Calculated properties

clean, step-free B32 LiAl(111) surface terminated by Al, cut with its top layer 0.92 Å above the next (Li) layer, primitive surface cell by r2SCAN + Boltzmann transport (remark: this method missed its lab check on pure metals) → diffuseness 1 - p of electron scattering (share of drift momentum lost, 0 if specular) 0.755, added resistivity times thickness per surface of a thick film 57.25 μΩ cm nm, diffuseness 1 - p of electron scattering (share of drift momentum lost, 0 if specular) (before relaxation) 0.758, added resistivity times thickness per surface of a thick film (if it were fully diffuse) 75.81 μΩ cm nm
isolated neutral Ar–Tl atom pair, lowest electronic state found, relative to the separate atoms by scalar-relativistic LDA (remark: not checked against measurements; lacks spin-orbit coupling, which matters here) → interaction energy (2.8 Å apart) 0.007 eV, interaction energy (3 Å apart) -0.077 eV, interaction energy (3.25 Å apart) -0.098 eV